First-principles data

Calculations on B on La's site next to a vacancy of La in hexagonal La2O3 [P-3m1] (in the lowest form on its migration path) with HSE (remark: a rival form or path lies close; not checked against measurements) yield a min eig(P_ij), elastic dipole tensor, q = -3, E_F − E_VBM = 0 (positive for expansion) of 3.0 eV, a P_2 (principal elastic dipole components ordered P_1 ≤ P_2 ≤ P_3, positive = expansive), q = -3, E_F = E_VBM of 12.8 eV and a largest principal value of the elastic dipole tensor in charge state -3 with the Fermi level at the VBM (positive for lattice expansion) of 18.7 eV.
With r²SCAN+rVV10, we obtain for the reaction GeH2(g) + H* → GeH3* (insertion in a surface bond) at a surface Ge atom on hydrogen-passivated germanium (111) surface (1.25 nm² cell) a zero-point correction to E_a from the adsorbed state of -0.02 eV, a ZPE(TS) − ZPE(separated reactants) of 0.05 eV, a ZPE(adsorbed state before reaction) − ZPE(separated reactants) of 0.07 eV and a ΔE_ZPE of the product state, referenced to the separated reactants of 0.14 eV.
With LAK, we obtain for SrTl [Pm-3m] (r2SCAN structure) a mean Fermi velocity v_F of 9.50 ×10⁵ m/s.
With HSE, we obtain for interstitial Ta in CaF2 [Fm-3m] (remark: a lower state may be missing; this method missed its lab check on levels) a PL FWHM (300 K, electron capture, initial charge +4) of 0.94 eV.